Ba2PtZrO6 (barium platinum zirconium oxide) in Fm-3m, native oxygen interstitial, under the most favorable growth conditions for the defect
functional: r²SCAN with HSE06 band edges
remark: further charges may be stable
formation energy with Fermi level in mid gap: 3.03 eV

Sr2GaAlSe5 (strontium gallium aluminum selenide) in Cmc21, silicon replacing gallium, under the most favorable growth conditions for the defect
functional: r²SCAN+rVV10 with HSE06 band edges
remark: further charges may be stable
formation energy with Fermi level in mid gap: 0.10 eV

AgCuAl2O4 (silver copper aluminum oxide) in P-6m2, nitrogen replacing oxygen, 2g site at (0, 0, 0.18), under growth conditions most favorable to the defect
functional: r²SCAN with HSE06 band edges
remark: further charges may be stable
formation energy with Fermi level in mid gap: 3.97 eV

Pt2SnS6 (platinum tin sulfide) in C2/m, antimony replacing tin, under the most favorable growth conditions for the defect
functional: r²SCAN+rVV10 with HSE06 band edges
formation energy with Fermi level in mid gap: 0.10 eV

YScO2(O2) in Cm, O vacancy, site 2a at 0.33 0 0.1, in equilibrium with the phases into which the crystal would decompose
functional: r²SCAN with HSE06 band edges
formation energy with Fermi level in mid gap: 0.11 eV

Ti3Y4GeO14 in R-3m, magnesium replacing yttrium, lattice site 3a (0 0 0), growth environment most favourable for its incorporation
functional: r²SCAN with HSE06 band edges
formation energy with Fermi level in mid gap: 0.21 eV

B2AsP in P-4m2, oxygen replacing arsenic, under the most favorable growth conditions for the defect
functional: r²SCAN with HSE06 band edges
formation energy with Fermi level in mid gap: 4.31 eV

Cu3N in Pm-3m, C on N's site, in equilibrium with the phases into which the crystal would decompose
functional: r²SCAN with HSE06 band edges
formation energy with Fermi level in mid gap: 1.70 eV

Al2CS in I-42d, nitrogen replacing carbon, under the most favorable growth conditions for the defect
functional: r²SCAN with HSE06 band edges
formation energy with Fermi level in mid gap: -0.17 eV

In2Ta3Cl9 (indium tantalum chloride) in C2/m, sulfur replacing chlorine, 4g site at (0, 0.27, 0), under growth conditions most favorable to the defect
functional: r²SCAN+rVV10 with HSE06 band edges
remark: further charges may be stable
formation energy with Fermi level in mid gap: -0.09 eV

MgZrIrIn intermetallic in F-43m, tin replacing indium, under the most favorable growth conditions for the defect
functional: r²SCAN with HSE06 band edges
formation energy with Fermi level in mid gap: 0.34 eV

kesterite SnZnCuAgSe4, aluminum replacing tin, under the most favorable growth conditions for the defect
functional: r²SCAN+rVV10 with HSE06 band edges
formation energy with Fermi level in mid gap: 0.36 eV